First-principles data

We ran HSE06 hybrid DFT on NdGdZn2As2O2 (space group P4mm) (remark: 4f levels left out) and found that its calculated minimum direct band gap is 1.72 eV. We ran r2SCAN meta-GGA on Sc12Co6Pt (space group Im-3, no. 204) and found that its plasma energy ħω_p is 1.68 eV, its Fermi-surface rms average of v_F is 1.66 ×10⁵ m/s, its λ × ρ_0 is 33.1 ×10⁻¹⁶ Ω m² and its current spin polarization is -9 %.